Simulation summary

Crystal	Symmetry	System	Method	Remark	Surface energy per unit area [J m-2]	observed
FeNiB2	P2_1/m	(010) face, 4.5 Å film	PBE	doubtful: it includes the strain energy of another functional's geometry	3.09	-
moganite (SiO2)	C2/c	(001) face, 13.7 Å film	BKS (force field)	doubtful	3.08	SiO2 (phase not stated): mean surface energy 0.287 J/m² (surface free energy in vacuo)
HfZr3	P63/mmc	(0001) surface, 5.1 Å film	PBEsol	-	1.72	-
Ni2InSb	Pmn2_1	(100) face, 3.8 Å film	PBE	-	0.84	-